First-principles data

transition-state theory on ωB97M-V//r2SCAN+rVV10 gives the reaction HfCl4 → HfCl3* + Cl* at a full inhibitor layer of 1,2,4-triazole (bound by triazole + OH* → C2H2N3* + H2O; 4.2 per nm²) on a-HfO2 slab with 6.7 surface OH per nm² (in-plane cell area 1.19 nm², pressure of the gas 10 Pa) (remark: not checked against measurements; one patch of a glass that a learned potential made; with estimated vibrations) a log10 of the surface reaction rate constant relative to the adsorbed state, k in s⁻¹, T = 250 °C of -7.4.